Computed values

* wurtzite AlN co-doped with Ca (16.7% of cation sites) and Si (16.7% of cation sites), (0001) growth plane, +3% biaxial strain, disorder represented by a single quasi-random Al32Ca8Si8N48 supercell: r²SCAN (remark: not checked against measurements) static dielectric constant in the c-plane, strain-clamped 10.25, ε_zz (static, z ∥ c) at constant strain 10.80